Computed values

Crystal  Case  Method  Remark  Result
stepped silicon (001)-(2×1) surface, nonrebonded SB edge structure, all other surface sites capped by H  reaction SiHCl3(g) → SiHCl2* + Cl* (dissociative adsorption) at two neighbouring atoms of a step's edge (bare Si and bare Si), 4.73 nm² supercell  RPBE//r²SCAN+rVV10  not checked against measurements  adsorption energy before reaction (negative if bound) 0.31 eV; reaction energy (from the separated reactants to the product) -1.29 eV
Cu(111) (clean surface)  reaction Hf(OtBu)4 → Hf(OtBu)3* + OtBu* (Hf(OtBu)4 = tetrakis(tert-butoxo)hafnium) at a full inhibitor layer of butylphosphonic acid (bound by BuPO3H2 → PC4H10O3* + ½ H2; 5.4 per nm²), 1.48 nm² supercell, gas pressure 10 Pa  transition-state theory on optB88-vdW//r²SCAN+rVV10  not checked against measurements; a structure isn't fully relaxed; a surface atom is drawn up, over an unknown barrier; from a constrained structure, not a true saddle; its electronic state is in doubt; with estimated vibrations  log10 of the rate constant of the reaction from the adsorbed state in s⁻¹ (250 °C) -25.5